Computed values

titanium copper nitride Ti3CuN [Cmcm] / r2SCAN / unscreened intraband plasma energy 3.03 eV / minimum Drude plasma frequency over polarization directions 2.39 eV / lowest bulk plasmon energy 15.33 eV / −ε_1/ε_2 at 633 nm 0.14 / solar absorptivity of the opaque material 45 % / T_lum (film thickness 10 nm) 28 %
copper hafnium sulfide Cu3HfS4 [Amm2] / r2SCAN / spectral reflectance R(λ) at 450 nm 35 % / spectral reflectance R(λ) at 550 nm 33 % / spectral reflectance R(λ) at 633 nm 27 % / spectral reflectance R(λ) at 650 nm 26 %
Rh-Ir-Cu compound RhIr2Cu [P4mm] / r2SCAN / average interband ε₂ between 800 and 2500 nm 94
Y3AgO6 [P-1] / r2SCAN / Bader partial charge averaged over Ag sites 1.14 e / Bader partial charge averaged over Y sites 2.23 e / Bader partial charge averaged over O sites -1.31 e